When a (1 0 1) slab of magnesium mercury cadmium sulfide MgHgCd2S4 (I-42m) (terminated by half a layer of Hg, with S beneath) is calculated with r²SCAN+rVV10, the outer atoms move out from slab middle (Hg) is -1.11 Å.
We ran r²SCAN on the (0 0 1) vanadium(IV) oxide surface (Pbca) (O-terminated, with O and V beneath) and found that its moment within spheres of topmost atoms (V) is 0.13 μB.
We ran r²SCAN+rVV10 on rhenium(III) bromide (R-3m) and found that its layer electron affinity is 5.16 eV, its layer thickness between outermost nuclei is 7.26 Å, its layer strain when freed is -0.5 %, its layer spacing in the crystal is 7.28 Å and its shortest contact between layers is 3.73 Å.
When Si incorporated on the N sublattice in 4H-aluminium nitride (Wyckoff 2a (0, 0, 0.31), at the chemical potential limit that most favors the defect) is calculated with r²SCAN with HSE06 band edges (remark: further charges may be stable), the formation energy with Fermi level in mid gap is 5.90 eV.